At the rev-vdW-DF2 level, the BN/Al2Se3 heterobilayer with polar α-In2Se3-type Al2Se3 (√7×√7 on √3×√3 cells, rotated by 11°, the polar layer strained to fit, as the polar layer's dipole switches from away from BN to toward it) (remark: not checked against measurements; sensitive to the choice of valence shells) shows a change in energy of 0.34 meV/Å².